Simulation summary

According to rev-vdW-DF2, the (11-20) trigonal Br6CdSbTl surface (P312) (14.3 Å thick layer) (remark: doubtful: it includes the strain energy of another functional's geometry) has an E_surf of 0.22 J/m2.
At the DFT (PBEsol) level, the (100) surface of RbMnP (P4/nmm) (13.4 Å film) shows an E_surf of 0.68 J/m2.
At the BEEF-vdW level, the (0 1 0) orthorhombic HfO8TiW2 surface (Imm2) (10.2 Å thick layer) (remark: doubtful: it includes the strain energy of another functional's geometry) shows an E_surf of 0.92 J/m2.
According to r2SCAN+SOC, the (1 0 0) tetragonal Pt2ScSi2 surface (P4/nmm) (9.7 Å thick layer) (remark: doubtful: it includes the strain energy of another functional's geometry) has an E_surf of 1.64 J/m2.
At the r2SCAN+SOC level, the (0001) hexagonal Al2Pt3 surface (P63/mmc) (6.5 Å thick layer) (remark: doubtful: it includes the strain energy of another functional's geometry) shows an E_surf of 1.11 J/m2.
At the PET-OMat-S (machine-learned potential) level, the (1 0 1) tetragonal As4CaCo4La surface (P4/mmm) (14.8 Å thick layer) shows an E_surf of 0.90 J/m2.
According to CHGNet 0.3.0 (machine-learned potential), the (1 0 1) tetragonal Cr2O6Re surface (P42/mnm) (8.0 Å thick layer) has an E_surf of 0.83 J/m2.
At the hybrid DFT (HSE06) level, the (1 0 0) tetragonal Cu2Pt2Y surface (I4/mmm) (7.5 Å thick layer) (remark: doubtful: it includes the strain energy of another functional's geometry) shows an E_surf of 1.46 J/m2.